## bare Ir(111), surface Ir atom (bonded to 9 Ir, and to C of the adsorbate; 0.1 Å above the adsorbate-free surface's top heavy atom) beside intact adsorbed HCHO, coverage 0.98 per nm²
r2SCAN ΔSCF on r2SCAN+rVV10 geometries results
remark: at best metastable, as a reacted form is lower
core-level Ir 4f7/2 binding energy (from the Fermi level, calibrated to one measured line): 60.47 eV
core-level Ir 4f7/2 binding-energy shift (relative to the substrate's own line): -0.34 eV
initial-state part of the Ir 4f7/2 shift (relative to the substrate's own line): -0.49 eV
final-state (screening) part of the Ir 4f7/2 shift (relative to the substrate's own line): 0.15 eV